First-principles data

Task: estimate the PBEsol+SOC result for the (100) surface of intermetallic Co2Pd2Ni5 (space group C2/m, monoclinic) (5.1 Å film).
Answer: surface energy per unit area 2.9 J/m²

Q: What does DFT-PBEsol give for the (0001) surface of intermetallic Sc4Ir2Rh (space group R-3m, rhombohedral) (7.3 Å film)?
A: The surface energy per unit area is 1.2 J/m².

Task: estimate the DFT (r2SCAN) result for the (001) surface of InGa2AlS6 (indium gallium aluminum sulfide) (space group C2/c, monoclinic) (6.2 Å film).
Answer: surface energy per unit area 0.4 J/m²

Q: What does DFT (r2SCAN) give for the (010) surface of Cs2PbSbH (space group P21/m) (13.9 Å film)?
A: The surface energy per unit area is 0.3 J/m².

Q: What does MACE-MPA-0 (machine-learned potential) give for the (0001) surface of intermetallic NiAu4Sn10 (space group R-3m, rhombohedral) (19.9 Å film)?
A: The surface energy per unit area is 0.3 J/m².

Q: What does DFT (LDA) give for the (110) surface of intermetallic YSc2Al (space group P4mm, tetragonal) (9.4 Å film) (remark: doubtful: it includes the strain energy of another functional's geometry)?
A: The surface energy per unit area is 1.3 J/m².

Task: estimate the DFT-PBEsol result for the (10-10) surface of PdRhSe3 (space group R-3) (5.5 Å film).
Answer: surface energy per unit area 0.8 J/m²

Q: What does DFT (r2SCAN) give for the (001) surface of K2HgCl4 (potassium mercury chloride) (space group C2/m, monoclinic) (13.8 Å film)?
A: The surface energy per unit area is 0.1 J/m².

Q: What does hybrid DFT (HSE06) give for the (010) surface of HfTiMo2N4 (hafnium titanium molybdenum nitride) (space group C2/m, monoclinic) (7.2 Å film) (remark: doubtful: it includes the strain energy of another functional's geometry)?
A: The surface energy per unit area is 2.4 J/m².

Q: What does DFT-PBEsol give for the (100) surface of Cu8Se (space group I4/mmm) (15.6 Å film)?
A: The surface energy per unit area is 1.3 J/m².

Task: estimate the hybrid DFT (HSE06) result for the (100) surface of K2NiF4-type Ba2ZrO4 (10.4 Å film).
Answer: surface energy per unit area 0.9 J/m²

Q: What does DFT (r2SCAN) give for the (001) surface of IrPt8 (space group I4/mmm) (3.9 Å film)?
A: The surface energy per unit area is 2.1 J/m².

Task: estimate the hybrid DFT (HSE06) result for the (11-20) surface of Au2Sn3 (space group R-3c) (10.9 Å film) (remark: doubtful: it includes the strain energy of another functional's geometry).
Answer: surface energy per unit area 0.7 J/m²

Task: estimate the DFT (r2SCAN) result for the (001) surface of Mg2GeO4 (space group Fddd, orthorhombic) (13.5 Å film).
Answer: surface energy per unit area 1.2 J/m²

Q: What does r2SCAN+SOC give for the (11-20) surface of MgYPt2Si2 (magnesium yttrium platinum silicide) (space group P-3m1, trigonal) (8.4 Å film)?
A: The surface energy per unit area is 1.5 J/m².

Task: estimate the HISS result for the (100) surface of intermetallic VW8 (space group I4/mmm, tetragonal) (18.8 Å film) (remark: doubtful: it includes the strain energy of another functional's geometry).
Answer: surface energy per unit area 4.9 J/m²

Q: What does r2SCAN+rVV10 give for the (001) surface of intermetallic RuNi5 (space group Pmmn, orthorhombic) (10.0 Å film)?
A: The surface energy per unit area is 2.9 J/m².

Task: estimate the DFT-PBEsol result for the (100) surface of KTlSe2 (potassium thallium selenide) (space group I4/mcm, tetragonal) (12.0 Å film).
Answer: surface energy per unit area 0.2 J/m²

Q: What does DFT (r2SCAN) give for the (010) surface of intermetallic BaIr2Sn2 (space group Fddd, orthorhombic) (8.6 Å film)?
A: The surface energy per unit area is 1.1 J/m².

Q: What does r2SCAN+rVV10 give for the (100) surface of intermetallic Ca2Ir2Al3 (space group C2/m, monoclinic) (9.4 Å film)?
A: The surface energy per unit area is 1.6 J/m².

Task: estimate the DFT (r2SCAN) result for the (101) surface of La5Ga4Al (space group P4/mmm) (10.9 Å film).
Answer: surface energy per unit area 1.1 J/m²

Q: What does DFT-PBEsol give for the (010) surface of PtPdSi (space group Amm2) (9.3 Å film) (remark: doubtful: the cells may differ in a second way, such as a distortion that only some of them made, so their differences needn't come from the stated change)?
A: The surface energy per unit area is 2.1 J/m².

Q: What does PET-OMat-S (machine-learned potential) give for the (100) surface of Tl2ZnSiTe4 (space group I-42m, tetragonal) (12.5 Å film)?
A: The surface energy per unit area is 0.1 J/m².

Q: What does DFT (r2SCAN) give for the (10-11) surface of intermetallic Ta6NbCo6 (space group R-3m, rhombohedral) (12.6 Å film)?
A: The surface energy per unit area is 3.2 J/m².